Simulation summary

Compound  Space group  Case  Method  Remark  Average electron effective mass [m₀]  experimental value
ordered W0.5Mo0.5O2  Cm, No. 8  -  PBE+D3(BJ)  doubtful  0.64  -
ordered Sn0.25Ge0.75Se0.5S0.5  Pm, No. 6  -1.5% biaxial strain in the (001) plane  rev-vdW-DF2  -  0.22  -
silicon dioxide (SiO2)  C2/c, No. 15  +1.6% uniaxial strain along [001], other dimensions held  PW91  -  0.55  SiO2 (amorphous): electron mass = 0.5 m_e (film, tunnelling effective mass, thermally grown thin oxide, Fowler-Nordheim tunnelling)
ordered PbHf0.5Ti0.5O3  Pmm2, No. 25  +1.6% biaxial strain in the (001) plane, other dimensions held  PBE  doubtful  1.26  -
calcium cyanamide (CaCN2)  R-3m, No. 166  +1% biaxial strain in the (0001) plane, other dimensions held  PBEsol  -  0.61  -
Sc2Ge2O5  P-3m1, No. 164  -  LDA  -  0.63  -
Sc2PbTiO6  P4/mmm, No. 123  -  PBE  -  1.40  -
YGaN2  P3m1, No. 156  -  LDA  -  0.15  -
Ga6AlInP8  Pm  +1.6% uniaxial strain along [010]  PBE  -  0.12  -
ordered Hf0.25Zr0.75O2  I-42m, No. 121  +1.5% biaxial strain in the (110) plane  PBEsol  -  0.82  -
rutile stannic oxide  P4_2/mnm, No. 136  +1.6% biaxial strain in the (001) plane  r2SCAN  -  0.21  unstrained SnO2 (P42/mnm): electron mass = 0.3 m_e (density-of-states)
Ga5AlN6  Cm, No. 8  +3% biaxial strain in the (100) plane  RPBE  -  0.15  -